First-principles data

Crystal & System & Theory & Remark & log10 A (s⁻¹), reaction from the adsorbed state, 250 °C & lg(k/s⁻¹) for the reaction starting from the adsorbed state, 250 °C \\
\hline
OCH3-terminated α-cristobalite SiO2(101) (4.9 OCH3/nm²) & reaction SiMe3(NMe2) → SiMe3* + NMe2* (opening one of the surface's Si-O bonds; SiMe3(NMe2) = (dimethylamino)trimethylsilane), in-plane cell area 1.63 nm², pressure of the gas 10 Pa & transition-state theory on r²SCAN+rVV10 & this method missed its lab check on sticking probabilities; a lower path may exist; a lower, reacted state exists; with estimated vibrations & 8.8 & -21.0 \\